tau-boride Al3Co20B6, double counting: fixed, bands: r2scan, kelvin: 1200
functional: r2SCAN+DMFT at 1200 K with a fixed double counting, paramagnetic, with an assumed rate for phonons
paramagnet's resistivity at 1200 K by DMFT: 112 μΩ cm

D03-ordered AlFe3, double counting: fixed, bands: r2scan, kelvin: 1200
functional: r2SCAN+DMFT at 1200 K with a fixed double counting, paramagnetic, with an assumed rate for phonons
paramagnet's resistivity at 1200 K by DMFT: 217 μΩ cm
paramagnet's Seebeck coefficient at 1200 K by DMFT: -25 μV/K